DFT results

| formula | symmetry | system | functional | density of states within about 0.2 eV of the Fermi level [states/eV per atom] |
|---|---|---|---|---|
| MoTaW$_2$ | #216 | (110) slab, 6.7 Å thick layer | HLE17 | 1.070 |